Computed values

When the point defect C_N (site 4 of 7) in Al₃N₇Sc₄ [Cm, monoclinic] (substitution level 1/21) is calculated with hybrid DFT (HSE06), the calculated widest gap near the Fermi level is 1.190 eV and the calculated gap between filled and empty levels is 0.000 eV. When MgO₆SiY₂ [R3̄, rhombohedral] is calculated with DFT (r2SCAN), the calculated widest gap near the Fermi level is 5.813 eV and the calculated gap between filled and empty levels is 5.813 eV. When the point defect Cu_Pt in MoPt₃Ru₃Ta [P6̄m2, hexagonal] (substitution level 1/9) is calculated with DFT (PBEsol), the density of states within about 0.4 eV of the Fermi level is 0.617 states/eV per atom. When a sheet of KOsOCl4 [C2/m] (1 layer) is calculated with rVV10, the energy of formation is -1.2 eV per atom. We ran GW (G0W0@PBE) on a sheet of WMoS3Te [Pm] (2 layers) and found that its calculated band gap is 1.8 eV. When the neutral point defect Vac_Sn in GeSnV₆ [Pm3̄, cubic] (32-site supercell, all Δμ = 0 relative to the elemental phases) is calculated with BEEF-vdW, the defect formation energy is 3.5 eV. When NaCu3ZrTeSeS2 [Cm] is calculated with hybrid DFT (HSE06), the mean distance from Se to its 5 nearest neighbours is 2.621 Å and the mean distance from Te to its 5 nearest neighbours is 2.807 Å. We ran DFT (PBEsol) on Mg₄STe₃ [Cm, monoclinic] and found that its volume is 30 Å³ per atom.